First-principles data

| Crystal | Symmetry | System | Method | Principal ¹⁷O hyperfine value (smallest in size) [MHz] | Principal ¹⁷O hyperfine value (middle in size) [MHz] | Principal ¹⁷O hyperfine value (largest in size) [MHz] | Core-polarization part of the isotropic ¹⁷O hyperfine coupling [MHz] |
|---|---|---|---|---|---|---|---|
| monoclinic HfO2 | P2_1/c, No. 14 | N interstitial (N(i)), charge 0, spin 1/2, about C1 symmetry, nucleus: O with 4 Hf at 2.16 to 2.25 Å, 2.76 Å from the atom with the most spin | HSE | -9.35 | -9.39 | -23.3 | 3.54 |